r²SCAN on PBEsol geometries predicts that randomly placed interstitial C atoms in W [Im-3m] (12.0 per 100 lattice sites) has a DOS at EF of 0.49 states/(eV atom). LDA on PBEsol geometries predicts that N atoms randomly occupying interstitial sites in NiAl [Pm-3m] (11.8 per 100 lattice sites) has a DOS at EF of 0.35 states/(eV atom). r2SCAN predicts that a free-standing 0.48 nm diameter [0001] nanowire of MoP [P-6m2] (4 atoms per repeat, as Mo2P2) (remark: partly reconstructed from the ideal cut) has an electronic DOS per atom at the Fermi energy (smearing applied, Fermi energy in the bandgap) of 0.0001 states/(eV atom). LDA on PBEsol geometries gives O atoms randomly occupying interstitial sites in Ru [P6₃/mmc] (6.2 per 100 lattice sites) a DOS at EF of 0.79 states/(eV atom). LDA on PBEsol geometries gives randomly located silicon vacancy defects (V_Si) in CaSi₂ [R-3m] (6.1 per 100 lattice sites, or 9% of the Si sites) a DOS at EF of 0.33 states/(eV atom). PBEsol on rescaled r²SCAN geometries predicts that a free-standing 1.23 nm diameter [2-1-10] nanowire of Os [P63/mmc] (23 atoms per repeat) (remark: functionals differ widely on its moments; its moments gain little, and may vanish with more k-points) has a DOS at EF of 1.01 states/(eV atom). r²SCAN on rescaled PBEsol geometries gives a freestanding 1.18-nm-thick (100)-oriented thin film of Pt [Fm-3m] (6 atomic layers) a DOS at EF of 1.93 states/(eV atom). LDA on PBEsol geometries gives randomly placed interstitial N atoms in CoSi [P213] (3.1 per 100 lattice sites) a DOS at EF of 0.23 states/(eV atom). PBEsol predicts that a free-standing 1.4 nm thick (110) film of CoAl [Pm-3m] (7 atomic layers) has a DOS at EF of 0.437 states/(eV atom). RPBE on rescaled r²SCAN geometries predicts that a free-standing 0.75 nm thick (101) film of CuAl2 [I4/mcm] (12 atomic layers, both faces Al-terminated and cut 0.34 Å above the next Cu layer) has a DOS at EF of 0.333 states/(eV atom). PBEsol predicts that O atoms randomly occupying interstitial sites in Mo [Im-3m] (12.0 per 100 lattice sites) has a DOS at EF of 0.67 states/(eV atom). r²SCAN on PBEsol geometries predicts that amorphous solid LiAl (melt-quenched) (remark: a learned potential made the glass) has a density of states at the Fermi energy N(EF) of 0.26 states/(eV atom) and an energy above the Fd-3m crystal of 0.126 eV/atom. LDA on PBEsol geometries gives randomly placed Mo vacancies in MoSi2 [I4/mmm] (5.8 per 100 lattice sites, or 17% of the Mo sites) a DOS at EF of 0.11 states/(eV atom). LDA on PBEsol geometries predicts that amorphous solid Mo₅₄Si₃₆O₁₀ (melt-quenched) (remark: a learned potential made the glass) has a density of states at the Fermi energy N(EF) of 0.57 states/(eV atom). RPBE on rescaled r²SCAN geometries predicts that a freestanding 0.69-nm-thick (111)-oriented thin film of Al [Fm-3m] (3 atomic layers) has a DOS at EF of 0.429 states/(eV atom). RPBE on rescaled r²SCAN geometries gives a freestanding 0.73-nm-thick (11-20)-oriented thin film of TaN [P-6m2] (5 atomic layers) (remark: functionals differ widely on its moments) a DOS at EF of 0.333 states/(eV atom). RPBE on rescaled r²SCAN geometries predicts that a free-standing 1.11 nm thick (100) film of IrSi [Pnma] (12 atomic layers, both faces Si-terminated and cut 1.00 Å above the next Ir layer) has a DOS at EF of 0.546 states/(eV atom). r2SCAN gives a freestanding 1.45-nm-thick (111)-oriented thin film of Cu [Fm-3m] (7 atomic layers) a DOS at EF of 0.310 states/(eV atom). PBEsol + non-self-consistent spin-orbit coupling on rescaled r²SCAN geometries predicts that a freestanding 0.9-nm-thick (0001)-oriented thin film of Pd₂Si [P-62m] (5 atomic layers, both faces Pd/Si-terminated and cut 1.75 Å above the next Pd/Si layer) has a DOS at EF of 0.167 states/(eV atom). r2SCAN predicts that a freestanding 0.67-nm-thick (110)-oriented thin film of Rh [Fm-3m] (5 atomic layers, with 9.8 N atoms/nm² adsorbed in an ordered layer on the top face) (remark: magnetic here, unlike the bulk, perhaps spuriously; functionals differ widely on its moments) has an electronic density of states D(EF) per atom of the conducting material of 1.38 states/(eV atom). PBEsol + non-self-consistent spin-orbit coupling on rescaled r²SCAN geometries predicts that an isolated [2-1-10] wire in vacuum, 0.43 nm in diameter, of WC [P-6m2] (4 atoms per repeat, as W2C2) (remark: partly reconstructed from the ideal cut) has a DOS at EF of 0.472 states/(eV atom). RPBE on rescaled PBEsol geometries gives a freestanding 0.49-nm-thick (110)-oriented thin film of Co [Fm-3m] (4 atomic layers) a DOS at EF of 1.19 states/(eV atom). PBEsol gives amorphous solid Ta₃₀Si₄₅N₂₅ (melt-quenched) (remark: a learned potential made the glass) a density of states at the Fermi energy N(EF) of 0.34 states/(eV atom). r2SCAN gives a freestanding 0.5-nm-thick (100)-oriented thin film of TaP [I4₁md] (3 atomic layers) (remark: magnetic here, unlike the bulk, perhaps spuriously) a DOS at EF of 0.492 states/(eV atom).